DFT results

orthorhombic iridium monosilicide in No. 62, freestanding 0.83-nm-thick (101)-oriented thin film, atomic layers: 12, termination: Ir on Si (both surfaces), as-cut outer layer spacing: 0.21 Å by r2SCAN (remark: not checked against measurements; magnetic here, unlike the bulk, perhaps spuriously) -> excess energy over the bulk crystal (0 K) 0.511 eV/atom, excess energy per nominal surface area (0 K) 2.40 J/m²
cubic zirconium(III) nitride in No. 225, freestanding 1.78-nm-thick (110)-oriented thin film, number of atomic layers N = 11 by r2SCAN (remark: not checked against measurements; magnetic here, unlike the bulk, perhaps spuriously) -> excess energy over the bulk crystal (0 K) 0.231 eV/atom, excess energy per nominal surface area (0 K) 2.74 J/m²
cubic platinum dialuminide in No. 225, freestanding 1.25-nm-thick (110)-oriented thin film, number of atomic layers N = 6 by PBEsol on rescaled r2SCAN geometries (remark: not checked against measurements) -> excess energy over the bulk crystal (0 K) 0.259 eV/atom, excess energy per nominal surface area (0 K) 1.52 J/m²
OsSi in Pm-3m, free-standing 0.56 nm diameter [111] nanowire, 10 atoms per repeat, as Os5Si5 by PBEsol on rescaled r2SCAN geometries (remark: not checked against measurements; partly reconstructed from the ideal cut) -> excess energy over the bulk crystal (0 K) 1.602 eV/atom, excess energy per nominal surface area (0 K) 2.85 J/m²